r²SCAN+rVV10 run on non-crystalline As2Se3, reaction As-As + H2O → As-OH + H-As of one molecule with one As-As bond, at one 2.55 Å bond picked as typical, with the attacked As bonded to 2 Se and 1 As, and the leaving As to 2 Se and 1 As at angles of 101° and 103° to the bond, with the molecule beside it, before it reacts (remark: a learned potential made the glass) finished: distance from the attacked As to the leaving As = 2.54 Å, distance from the attacked As to the molecule's O = 3.98 Å, distance from the molecule's O to the transferred H = 0.97 Å, distance from the leaving As to the transferred H = 4.97 Å